Computed values

FePdNiPt intermetallic (P4/mmm) ((001) biaxial strain, ε = +2.4%) was studied in DFT (PBEsol), where its net spin moment equals 1.12 μB per atom.
FeLiS2O8 (C2/m) was studied in mBJ, where its net spin moment equals 0.42 μB per atom.